DFT results

Ga2BiSb in P-4m2, P-4m2 order with 33% unlike pairs by PET-MAD-S 1.6 (machine-learned potential) → energy measured from that of the P-4m2 ordering with an unlike-pair fraction of 17% 1.428 meV/atom